{"formula": "NdMg₂(111) (Fd3̄m) on top of GaN(0001)A (P6₃mc), lattice match 2", "xc": "r²SCAN+rVV10 with HSE06 band edges", "remark": "this method failed a lab check: a barrier's change between two metals on one substrate; 4f levels left out", "n-type SBH [eV]": 1.42, "p-type SBH [eV]": 1.78}
{"formula": "P63/mmc Co(0001) on P4/nmm PbBrF(001)", "xc": "r²SCAN+rVV10 with HSE06 band edges", "remark": "this method failed a lab check: a barrier's change between two metals on one substrate", "n-type SBH [eV]": 0.717, "p-type SBH [eV]": 2.54}
{"formula": "Nb₃Pt(100) (Pm3̄n) on top of ZnAl₂S₄(100) (Fd3̄m)", "xc": "r²SCAN+rVV10 with HSE06 band edges", "remark": "this method failed a lab check: a barrier's change between two metals on one substrate", "n-type SBH [eV]": 0.637, "p-type SBH [eV]": 2.77}
{"formula": "La/BP(110) Schottky contact", "xc": "r²SCAN with HSE06 band edges", "remark": "this method failed a lab check: a barrier's change between two contacts on one III–V crystal; this method failed a lab check: a barrier's change between two nitrides or other such compounds on Si or Ge", "n-type SBH [eV]": 1.24, "p-type SBH [eV]": 0.705}
{"formula": "WC/In₂AsP(110) Schottky contact", "xc": "r²SCAN with HSE06 band edges", "remark": "this method failed a lab check: a barrier's change between two contacts on one III–V crystal; this method failed a lab check: a barrier's change between two nitrides or other such compounds on Si or Ge", "n-type SBH [eV]": -0.125, "p-type SBH [eV]": 0.875}
{"formula": "IrO₂(110) (P4₂/mnm) on top of SnO₂(100) (P4₂/mnm)", "xc": "r²SCAN+rVV10 with HSE06 band edges", "remark": "this method failed a lab check: a barrier's change between two metals on one substrate", "n-type SBH [eV]": 0.359, "p-type SBH [eV]": 2.49}
{"formula": "Hf(0001)/orthorhombic perovskite-structured SrHfO₃(001)", "xc": "r²SCAN+rVV10 with HSE06 band edges", "n-type SBH [eV]": 1.05}
{"formula": "Ta₄AlC₃(0001) (P6₃/mmc) on top of AlN(0001)A (P6₃mc)", "xc": "r²SCAN+rVV10 with HSE06 band edges", "remark": "this method failed a lab check: a barrier's change between two metals on one substrate", "n-type SBH [eV]": 2.40, "p-type SBH [eV]": 3.24}
{"formula": "Bi/Si(111) Schottky contact", "xc": "r²SCAN with HSE06 band edges", "n-type SBH [eV]": 0.628, "p-type SBH [eV]": 0.491}
{"formula": "Cd(0001) (P6₃/mmc) on top of K₂Te(110) (Fm3̄m), lattice match 2", "xc": "r²SCAN+rVV10 with HSE06 band edges", "remark": "this method failed a lab check: a barrier's change between two metals on one substrate", "n-type SBH [eV]": 1.02, "p-type SBH [eV]": 1.76}
{"formula": "RuAl(110) (Pm3̄m) on top of Rb₂Se₃(110) (Cmc2₁)", "xc": "r²SCAN+rVV10 with HSE06 band edges", "remark": "this method failed a lab check: a barrier's change between two metals on one substrate", "n-type SBH [eV]": 0.901, "p-type SBH [eV]": 0.643}
{"formula": "Co(101̄1) (P6₃/mmc) on top of MgF₂(100) (P4₂/mnm)", "xc": "r²SCAN+rVV10 with HSE06 band edges", "remark": "this method failed a lab check: a barrier's change between two metals on one substrate", "n-type SBH [eV]": 3.13, "p-type SBH [eV]": 6.50}